Calculated properties

Crystal; Symmetry; Case; Functional; Result
Cd2SeTe; P3m1; -; DFT (PBEsol); heat of formation -0.45 eV atom⁻¹
Si5C3Ge2; C2, no. 5; Al on the Si site (site 3 of 3), 20% Al doping; r2SCAN meta-GGA; "computed largest eigenvalue gap in the neighborhood of the Fermi level 0.230 eV; computed HOMO-LUMO gap 0.000 eV"
Zn2PBr; P3m1, no. 156; 2D sheet, 2-layer; PBE+D3(BJ); cleaving energy 0.32 J/m²
YScInN3; -; film, in (010) orientation,, roughly 7 angstroms thick, using the ordered phase's crystallographic axes; DFT-LDA; conduction band minimum below the vacuum level 3.23 eV